DFT results

M11 gives C₄H₁₁NO₂Te (Pmn2₁) (pressurized to 3 GPa) a calculated minimum vertical band gap of 8.836 eV.
HSEsol gives MgZrNi4 (F-43m) a cell volume per atom of 12.7 A^3/atom.
r2SCAN meta-GGA gives HfN₄TiV₂ (Pmm2) (-0.8% axial strain in the [001] direction) a unit-cell parameter a of 3.034 Å, a unit-cell parameter b of 4.280 Å, a length of lattice vector c of 5.958 Å, a calculated density of 8.247 g cm⁻³, a mean nearest-neighbor separation of 2.080 Å and a shortest Ti–neighbor distance in the first coordination shell of 2.054 Å.
rVV10 gives INU (P4/nmm) a largest atomic spin magnetic moment of 1.594 μ_B.
r²SCAN+D3(BJ) predicts that N₂O₂Pt (R-3m) (-1.2% axial strain in the [1-100] direction) has a calculated minimum vertical band gap of 2.507 eV.
PBEsol+D3(BJ) predicts that Mg₄S₁₀SeTe (P-1) (pressurized to 2 GPa) has a DOS within ~0.4 eV of EF of 0.239 states/eV per atom.
r²SCAN+D3(BJ) gives face-centered cubic Li a DOS within ~0.2 eV of EF of 0.453 states/eV per atom, an average vF of 8.764 10⁵ m/s, a shear modulus (VRH average) of 5.64 GPa, a Hill Young's modulus EH of 14.92 GPa, an E − E_bcc of -3.34 meV/atom and a VRH Poisson's ratio of 0.323. As measured, Li (bcc, Im-3m) has a shear modulus of 4.3 GPa and a Poisson's ratio of 0.36 (polycrystal, derived from measured elastic moduli). As measured, Li (phase not stated) has a Young's modulus of 11.5 GPa (83 K, low reliability).
DFT (PBEsol) predicts that Li7Nb12O24 (P-1) has a Debye temperature from elastic constants of 519.3 K.
r2SCAN meta-GGA gives Ge₂Sc (Cmcm) (shear strain of +3.38% between the [100] and [001] directions) a mean nearest-neighbor separation of 2.648 Å, a shortest Sc–neighbor distance in the first coordination shell of 2.754 Å and a maximum distance from Sc to its first-shell neighbors of 3.074 Å.
HSE06 hybrid DFT predicts that NbO₆TaV (P4₂nm) (AFM, alternating (001) planes) has a calculated bandgap of 0.97 eV.
r2SCAN meta-GGA gives Sr2Ag2PtO2Se2 (I4/mmm) a DOS within ~0.2 eV of EF of 0.333 states/eV per atom, a shear modulus (VRH average) of 33.32 GPa, a Hill Young's modulus EH of 87.66 GPa, a C11 of 172.7 GPa, a C12 of 67.50 GPa and a C13 of 46.97 GPa.
DFT-LDA predicts that Co₂NiPdPt₂ (P4mm) has a net magnetization of 0.89 μB per atom.